Computed values

OH-terminated α-cristobalite SiO$_{2}$(101) with 4.9 single Si-OH groups per nm², band of the antisymmetric deformation of CH3 bonded to Si (4 modes per cell) at the reacting site after the step O-H* + SiMe3(OMe) → O-SiMe2(OMe)* + CH4, 1.6 nm² cell; r2SCAN+rVV10 (remark: not checked against measurements; the product may have lower forms); IR intensity per cell with the field normal to the surface 6.4 km/mol